DFT results

compound & symmetry & case & functional & remark & result \\
\hline
CsGdO2 & P63/mmc & - & TM & - & largest single-site spin moment (m_max) 6.746 Bohr magnetons \\
MgZn3Po4 & P-43m & - & LAK & doubtful: it includes the strain energy of another functional's geometry & formation energy from the elements -0.42 eV atom⁻¹ \\
LaInSe3 & R3m & - & r2SCAN+rVV10 & - & calculated E_gap 0.88 eV \\
Tl4S5Te & I4/m & - & HSE06 & - & calculated E_gap 0.00 eV \\
CdSnS & Cmcm & P = 1 GPa & HSE06 & - & density of states within about 0.2 eV of the Fermi energy 0.221 states/eV per atom \\
MoTe2F & R-3m & in the CrTe2F lattice & MS-B86bl & - & net spin moment 0.39 μB/atom \\
SrMgLiSi2 & P42/mmc & - & PET-OMat-S (machine-learned potential) & - & C44 46.50 GPa; Hill-averaged Poisson ratio 0.180; longitudinal wave velocity of the polycrystalline aggregate 5.944 km s⁻¹; transverse wave speed c_T in a polycrystalline solid 3.713 km s⁻¹; θ_D from elastic constants 436.5 K \\
Mg8SeTe7 & Pmm2 & uniaxial strain ∥ [010]: +4.5% & HSE06 & - & maximum first-shell bond length around selenium 2.651 Å; mean transverse strain ε_trans -1.589 % \\